Simulation summary

r²SCAN predicts that In8As (space group I4/mmm) has a color coordinate L* of 93, a redness (a*) of 0.00, a CIELAB b* of 2 and a chroma in the CIE L*a*b* colour space of 2.

r²SCAN gives RuW5V6 (space group Immm) a color coordinate L* of 81, a redness (a*) of 0.00, a CIELAB b* of 3 and a chroma in the CIE L*a*b* colour space of 3.

r²SCAN gives Y8Ge3PS4 (space group R-3m) a color coordinate L* of 65, a redness (a*) of 2, a CIELAB b* of 3 and a chroma in the CIE L*a*b* colour space of 3.

r²SCAN predicts that Ga2Ag3Ca (space group P6/mmm) has a color coordinate L* of 85, a redness (a*) of -1, a CIELAB b* of -2 and a chroma in the CIE L*a*b* colour space of 3.